DFT results

Calculations on AlB2-type MgB2 [P6/mmm] (+3% uniaxial strain along [11-20], other dimensions held) with GGA-PBEsol yield a DOS within ~0.2 eV of EF of 0.239 states/eV per atom, an average Fermi velocity of 8.338 10⁵ m/s, an elastic strain energy of 11.19 meV per atom and a σ_uniaxial (tensile > 0) of 12.09 GPa. Calculations on AsFe₂PSr [I4mm] with DFT-LDA yield a DOS within ~0.2 eV of EF of 0.527 states/eV per atom. With HSE, we obtain for Ga₂N₂NbZr₃ [P3m1] a DOS within ~0.2 eV of EF of 0.373 states/eV per atom. Calculations on OSc₃Y [Pm-3m] (P = 0.5 GPa) with HSE12s yield a DOS within ~0.2 eV of EF of 1.484 states/eV per atom. With HSE, we obtain for SrPdIn [P-6m2] a DOS within ~0.2 eV of EF of 0.568 states/eV per atom and an average Fermi velocity of 6.599 10⁵ m/s. With r²SCAN, we obtain for Rh₃V [Pm-3m] (uniaxial strain ∥ [111]: +1.5%, transverse dimensions constant) a DOS within ~0.2 eV of EF of 0.566 states/eV per atom, an average Fermi velocity of 5.026 10⁵ m/s, an elastic strain energy of 5.104 meV per atom and a σ_uniaxial (tensile > 0) of 7.918 GPa. Calculations on AsGa₄N₂P [R3m] with r2SCAN+SOC yield a DOS within ~0.2 eV of EF of 0.060 states/eV per atom. Calculations on AlCu₂Nb [P4mm] with HSE03 yield a DOS within ~0.2 eV of EF of 0.310 states/eV per atom and an average Fermi velocity of 6.665 10⁵ m/s.